DFT results

Calculations on one Kr atom in hydrogenated amorphous silicon, with 10% H (modelled as H12Si108) (at one cell's bottleneck, in a ring of 8 Si atoms, centred 2.17 Å from the nearest atom of the undisturbed glass, closest contact Kr to Si 2.82 Å, at the transition state) with r2SCAN+rVV10 (remark: a learned potential made the glass; bonds of the glass change; a lower path may be missing) yield an atoms-in-molecules (AIM) charge on krypton of -0.09 e, a maximum displacement d_max of any glass atom of 1.96 angstrom, a strain energy stored in the glass of 2.71 eV and a residual strain energy after gas removal of 1.78 eV.
With r2SCAN+rVV10, we obtain for one Kr atom in SnO₂ glass (guest stationary in the most stable position of one cell, its centre 1.43 Å from the nearest atom of the empty glass, nearest guest–host pair Kr–O at 2.61 Å) (remark: a learned potential made the glass; bonds of the glass change) an atoms-in-molecules (AIM) charge on krypton of 0.04 e, a maximum displacement d_max of any glass atom of 1.26 angstrom, a strain energy stored in the glass of 1.42 eV and a residual strain energy after gas removal of 0.04 eV.
With r2SCAN+rVV10, we obtain for one Kr atom in amorphous TiSi2O6 (at one cell's lowest site, centred 2.73 Å from the nearest atom of the undisturbed glass, closest contact Kr to O 2.98 Å, at rest) (remark: a learned potential made the glass; bonds of the glass change; counted from a lower form of the glass) an atoms-in-molecules (AIM) charge on krypton of 0.02 e, a maximum displacement d_max of any glass atom of 0.77 angstrom and a strain energy stored in the glass of 0.13 eV.